Calculated properties

Calculations on Al2NP (Pmn21) with SOGGA11 yield a wavenumber of the lowest-lying optical phonon at the Brillouin zone centre (negative if imaginary) of 80.32 cm-1.
Calculations on cubic RhHfLiGe (F-43m) with DFT-PBEsol yield a wavenumber of the lowest-lying optical phonon at the Brillouin zone centre (negative if imaginary) of 172.7 cm-1, an ε_∞ (isotropic average) of 17.13, a static refractive index n(0) averaged over directions of 4.139 and a birefringence (n_e − n_o) of 0.000.
Calculations on hexagonal Rh₃BaGe₂ (P6/mmm) with DFT-PBEsol yield a wavenumber of the lowest-lying optical phonon at the Brillouin zone centre (negative if imaginary) of 57.97 cm-1.
Calculations on tetragonal Ni₃P₂ (P-4m2) with DFT-PBEsol yield a wavenumber of the lowest-lying optical phonon at the Brillouin zone centre (negative if imaginary) of 121.5 cm-1.
Calculations on orthorhombic SnCoCuAg (Pmmm) with DFT-PBEsol yield a wavenumber of the lowest-lying optical phonon at the Brillouin zone centre (negative if imaginary) of 78.14 cm-1.
Calculations on monoclinic Ca₂GeTe₄ (P2₁/m) with DFT-PBEsol yield a wavenumber of the lowest-lying optical phonon at the Brillouin zone centre (negative if imaginary) of -54.78 cm-1.
Calculations on tetragonal IrTa₂ (I4/mmm) with PET-OMat-S (machine-learned potential) yield a wavenumber of the lowest-lying optical phonon at the Brillouin zone centre (negative if imaginary) of 94.34 cm-1.
Calculations on tetragonal CSe₂ (P4₂/mnm) (at 3 gigapascals) with r2SCAN+rVV10 yield a wavenumber of the lowest-lying optical phonon at the Brillouin zone centre (negative if imaginary) of 56.65 cm-1.